Computed values

| crystal | system | theory | remark | segregation energy relative to the film midplane, with E$_{seg}$ < 0 meaning segregation is favourable [eV per Mg] |
|---|---|---|---|---|
| a free-standing (101) film of 6 cation layers cut from tetragonal (P42/nmc) Hf0.5Zr0.5O2 | indexed on a 3.6 × 3.6 × 5.2 Å cell, Hf and Zr in alternate planes, bare, doped with 1 Mg for Hf and 1 O vacancy per 45 Å² cell, dopants in the second cation layer | PBEsol on r2SCAN+rVV10 geometries | the same calculation in r2SCAN+rVV10 missed its lab check; the doped film is only metastable; includes the doped film's leaving its phase with the dopants in the middle | -0.196 |